| Compound | Symmetry | Case | Method | Electron-phonon coupling constant λ |
|---|---|---|---|---|
| VB3 | R-3m | - | linear response in PBEsol | 0.32 |
| barium silicide | I41/amd | spin-orbit: if heavy | linear response in r²SCAN | 0.48 |
| Ba3Ga2Ge4 | P-62m | - | linear response in r²SCAN | 0.50 |
| HoYRu2B4 | Pmc21 | - | linear response in r²SCAN | 1.15 |
| Y6Al2BC | Fm-3m | spin-orbit: if heavy | linear response in r²SCAN | 0.59 |
| Ti2V3C5 | R-3m | - | linear response in PBEsol | 0.76 |
| Ti3S4 | P63/m | spin-orbit: if heavy | linear response in r²SCAN | 0.22 |
| LiPd3H4 | Pbam | - | linear response in PBEsol | 0.87 |
| Hf5O2N5 | C2/m | - | linear response in r²SCAN | 0.38 |
| In4O | P-3m1 | spin-orbit: if heavy | linear response in r²SCAN | 0.95 |
| Y3CN | Imm2 | spin-orbit: if heavy | linear response in r²SCAN | 0.18 |
| ordered TiGe0.25Si0.75 | P21/m | - | linear response in r²SCAN | 0.12 |